Simulation summary

With PBEsol on HSE06 geometries, we obtain for the Hf_Al–Y_Al complex in AlN (aluminum nitride) (charge -1, spin 1, about Cs symmetry, nucleus: Al with 4 N at 1.82 to 1.90 Å, 5.47 Å from the atom with the most spin, mean of 2 alike) (remark: the sign means little, as η is near 1) an e²qQ/h of ²⁷Al of -4.14 MHz.

With r²SCAN on HSE06 geometries, we obtain for the C_O–F_O complex in α-alumina (charge +1, spin 1, about C1 symmetry, nucleus: Al with 5 O at 1.85 to 1.99 Å and 1 C at 1.97 Å, 1.97 Å from the atom with the most spin) (remark: the ground state is unsure) an e²qQ/h of ²⁷Al of -7.87 MHz and a spin-up minus spin-down electron count in the atom's Voronoi cell of 0.034 electrons.